MgMnPt4Ga2 (space group C2/m, monoclinic) was studied in r2SCAN, where its dNN(Mn–Pt) equals 2.67 Å, its dNN(Pt–Ga) equals 2.67 Å and its dNN(Mg–Pt) equals 2.70 Å.

Pb2As2Po5 (space group P-3m1) was studied in r²SCAN+rVV10, where its dNN(As–Po) equals 2.95 Å and its dNN(Pb–Po) equals 3.27 Å.

Within r²SCAN+rVV10, C18H17NO4 (space group P2_1, monoclinic) is found to have a dNN(C–H) of 1.08 Å, a dNN(C–O) of 1.21 Å, a dNN(C–C) of 1.35 Å and a dNN(C–N) of 1.39 Å.

Within r2SCAN, Np2AsH2Se (space group P-3m1) is found to have a dNN(Np–H) of 2.27 Å, a dNN(H–Se) of 2.97 Å and a dNN(Np–As) of 2.97 Å.

Within r²SCAN+rVV10, CsCeAgSe3 (space group P2_1/m, monoclinic) is found to have a dNN(Ag–Se) of 2.65 Å, a dNN(Ce–Se) of 2.79 Å and a dNN(Cs–Se) of 3.63 Å.

HoNiAl2 (space group Cmcm, orthorhombic) was studied in r2SCAN, where its dNN(Ni–Al) equals 2.44 Å and its dNN(Ho–Ni) equals 2.80 Å.

Within r²SCAN+rVV10, BaPbSn2Cl8 (space group P-1, triclinic) is found to have a dNN(Sn–Cl) of 2.59 Å, a dNN(Pb–Cl) of 2.88 Å and a dNN(Ba–Cl) of 3.04 Å.

Sr2CuGa7 (space group P-4m2, tetragonal) was studied in r2SCAN, where its dNN(Cu–Ga) equals 2.55 Å, its dNN(Ga–Ga) equals 2.55 Å and its dNN(Sr–Ga) equals 3.31 Å.